Calculated properties

| formula | system | theory | remark | result |
|---|---|---|---|---|
| gaseous Se(OEt)⁺ | cation of: ethoxoselenium | ωB97M-V//ωB97X-D3(BJ) | - | spin multiplicity of the ground state 3 |
| gaseous RuOBr3⁻ | anion of: tribromooxoruthenium | ωB97M-V//ωB97X-D3(BJ) | - | spin multiplicity of the ground state 1 |
| gaseous CoI | name: cobalt monoiodide | ωB97M-V//ωB97X-D3(BJ) | - | spin multiplicity of the ground state 3 |
| gaseous NiCl2(C2H4) | name: dichloro(ethylene)nickel | ωB97M-V//ωB97X-D3(BJ) | - | spin multiplicity of the ground state 3 |
| gaseous SeBr3⁻ | anion of: selenium tribromide | ωB97M-V//ωB97X-D3(BJ) | - | spin multiplicity of the ground state 1 |
| gaseous V(OMe) | name: methoxovanadium | ωB97M-V//ωB97X-D3(BJ) | - | spin multiplicity of the ground state 5 |
| gaseous RuI⁺ | cation of: ruthenium monoiodide | ωB97M-V//ωB97X-D3(BJ) | - | spin multiplicity of the ground state 5 |
| gaseous Mo(CO)5(PMe3) | - | ωB97M-V//PBE0-D3(BJ) | - | ground-state spin multiplicity 1 |
| gaseous Ir(OH)3⁺ | cation of: trihydroxoiridium | ωB97M-V//ωB97X-D3(BJ) | - | spin multiplicity of the ground state 2 |
| gaseous Ir(iPr-fmd)3 | iPr-fmd: N,N'-diisopropylformamidinato | ωB97M-V//PBE0-D3(BJ) | - | ground-state spin multiplicity 1 |
| gaseous MoH(CO)⁻ | anion of: carbonylhydridomolybdenum | ωB97M-V//ωB97X-D3(BJ) | a ground state's spin is unsure | spin multiplicity of the ground state 5 |
| gaseous PHEt⁺ | rearranged, cation of: ethylhydridophosphorus | ωB97M-V//ωB97X-D3(BJ) | - | spin multiplicity of the ground state 1 |
| gaseous VCl3(NMe2) | - | ωB97M-V//PBE0-D3(BJ) | - | ground-state spin multiplicity 2 |
| gaseous PbOF⁺ | cation of: fluorooxolead | ωB97M-V//ωB97X-D3(BJ) | a ground state's spin is unsure | spin multiplicity of the ground state 1 |
| gaseous Rh(C2H4)2Cp | - | ωB97M-V//PBE0-D3(BJ) | - | ground-state spin multiplicity 1 |
| gaseous W(C6H6) | name: (benzene)tungsten | ωB97M-V//ωB97X-D3(BJ) | a ground state's spin is unsure | spin multiplicity of the ground state 3 |
| gaseous SiCl(NHMe) | name: chloro(methylamido)silicon | ωB97M-V//ωB97X-D3(BJ) | - | spin multiplicity of the ground state 1 |
| gaseous HfCl(NH3)⁻ | anion of: amminechlorohafnium | ωB97M-V//ωB97X-D3(BJ) | a ground state's spin is unsure; more diffuse functions might bind the anion more | spin multiplicity of the ground state 3 |
| gaseous V(OMe)3⁺ | cation of: trimethoxovanadium | ωB97M-V//ωB97X-D3(BJ) | - | spin multiplicity of the ground state 2 |
| gaseous TaOI⁻ | anion of: iodooxotantalum | ωB97M-V//ωB97X-D3(BJ) | - | spin multiplicity of the ground state 2 |
| gaseous Ru(CO)(PH3) | name: carbonyl(phosphine)ruthenium | ωB97M-V//ωB97X-D3(BJ) | a ground state's spin is unsure | spin multiplicity of the ground state 3 |
| gaseous NiCp(OH)⁺ | cation of: (cyclopentadienyl)(hydroxo)nickel | ωB97M-V//ωB97X-D3(BJ) | spin-contaminated | spin multiplicity of the ground state 2 |
| gaseous Mo(NHSiH2NHSiH2Cl)Cl4 | - | ωB97M-V//ωB97X-D3(BJ) | - | ground-state spin multiplicity 2 |
| gaseous HfEt(NMe2)2⁺ | rearranged, cation of: bis(dimethylamido)(ethyl)hafnium | ωB97M-V//ωB97X-D3(BJ) | - | spin multiplicity of the ground state 1 |
| gaseous MoCl2(PMe3) | name: dichloro(trimethylphosphine)molybdenum | ωB97M-V//ωB97X-D3(BJ) | - | spin multiplicity of the ground state 5 |
| gaseous MoCpMe⁺ | cation of: (cyclopentadienyl)(methyl)molybdenum | ωB97M-V//ωB97X-D3(BJ) | - | spin multiplicity of the ground state 4 |
| gaseous ReCp(C2Me2)(CO)2 | C2Me2: 2-butyne | ωB97M-V//PBE0-D3(BJ) | - | ground-state spin multiplicity 1 |
| gaseous SnS | name: tin monosulfide | ωB97M-V//ωB97X-D3(BJ) | - | spin multiplicity of the ground state 1 |
| gaseous Ru(acac)(cod)⁺ | cation of: (acetylacetonato)(1,5-cyclooctadiene)ruthenium | ωB97M-V//ωB97X-D3(BJ) | - | spin multiplicity of the ground state 3 |
| gaseous Co(guan)3 | guan: N,N'-diisopropyl-2-dimethylamidoguanidinato | ωB97M-V//PBE0-D3(BJ) | - | ground-state spin multiplicity 1 |
| gaseous RhCp(CO)(py)⁺ | cation of: carbonyl(cyclopentadienyl)(pyridine)rhodium | ωB97M-V//ωB97X-D3(BJ) | - | spin multiplicity of the ground state 2 |
| gaseous Cu(OiPr)⁺ | cation of: isopropoxocopper | ωB97M-V//ωB97X-D3(BJ) | - | spin multiplicity of the ground state 2 |